Computed values

We ran DFT-r2SCAN on triclinic MgZn5Ti12O30 (space group P1, #1) and found that its theoretical band gap is 3.0 eV.

We ran DFT-r2SCAN on tetragonal WSb2O6 (space group P42/mnm, #136) and found that its energy of formation is -1.7 eV per atom.

We ran DFT-r2SCAN on tetragonal HfCo2B2 (space group I4/mmm, #139) and found that its theoretical band gap is 0.0 eV.

When LiAgAu2Ti2O6 (space group Ama2) is calculated with DFT-r2SCAN, the energy of formation is -2.0 eV per atom.

We ran DFT-r2SCAN on Ta3W2Ni4 (space group R-3m) and found that its theoretical band gap is 0.0 eV.

When a (01-11)-oriented surface of trigonal BaLa2GeS2 (space group P-3m1, #164) is calculated with DFT-r2SCAN, the surface energy is 0.7 J/m².

We ran r²SCAN+rVV10 on SnV2Br6 (space group P321) and found that its density is 4.42 g/cm³ and its cohesive energy is 3.50 eV/atom.

When orthorhombic RhSiTe (space group Pbca, #61) is calculated with r²SCAN+rVV10, the energy of formation is -0.6 eV per atom.

When monoclinic LiNi8Ga3O16 (space group C2, #5) is calculated with DFT-r2SCAN, the volume is 10 Å³ per atom.

When sulvanite Cu3NbTe4 is calculated with r²SCAN+rVV10, the density is 6.40 g/cm³, the energy above competing phases is -77 meV/atom and the cohesive energy is 3.98 eV/atom.

We ran r²SCAN+rVV10 on vacancy-ordered double perovskite K2TiCl6 (space group Fm-3m, #225) and found that its net moment is 0.0 μB per atom.

We ran r²SCAN+D4 on monoclinic GeSiSe3 (space group P21/c, #14) and found that its volume is 26 Å³ per atom.

When a (100)-oriented surface of monoclinic CoSbAs (space group P21/c, #14) is calculated with the study of adsorption in HSE06+D4 (starting from r²SCAN+rVV10's structures), the adsorption energy of H by HSE06+D4 is -0.28 eV.

When hexagonal Y3Zr2Pt3 (space group P63/mcm, #193) is calculated with DFT-r2SCAN, the bulk modulus is 100 GPa.

When tetragonal ZnGa2P4H4 (space group I-4, #82) is calculated with derived from a search for surface states (r²SCAN) (remark: may differ on a face or cut of like energy; a learned potential puts a cut that couldn't be used 0.05 J/m² lower), the share of the crystal's semilocal gap that the face keeps is 90 %.

We ran r²SCAN+rVV10, without spin-orbit coupling, over all directions on monoclinic Ag2BeSiSe2S2 (space group Pc, #7) and found that its mean electron mass is 0.23 electron masses.

We ran DFT-r2SCAN on triclinic TlBiMoO5 (space group P-1, #2) and found that its density is 6.46 g/cm³, its energy above competing phases is 33 meV/atom and its cohesive energy is 4.71 eV/atom.

Experiment gives InSe (phase not stated) a formation enthalpy of -118 kJ/mol (298.15 K). We ran vdW-DF3-opt2 on beta-InSe and found that its energy of formation is -0.5 eV per atom.

When orthorhombic Na2PbO2 (space group Cmcm, #63) is calculated with HSEsol, the energy of formation is -1.2 eV per atom.

When cubic NaSr4B3N6 (space group Im-3m, #229) is calculated with DFT-PBEsol, the bulk modulus is 79 GPa.

When orthorhombic Ac3SbP2 (space group Immm, #71) is calculated with r²SCAN+rVV10, the density is 7.11 g/cm³, the energy above competing phases is 42 meV/atom and the cohesive energy is 5.18 eV/atom.

We ran DFT-r2SCAN on NaCa3Dy2Ru6Si6 (space group P4mm) and found that its volume is 21 Å³ per atom.

We ran G₀W₀@r²SCAN on orthorhombic CaY2O4 (space group Pnma, #62) and found that its theoretical band gap by G0W0 is 6.14 eV.

When monoclinic Cu2SiTe3 (space group Cc, #9) is calculated with DFT-HSE06, the theoretical least direct gap is 1.00 eV and the theoretical band gap with spin-orbit coupling is 0.67 eV.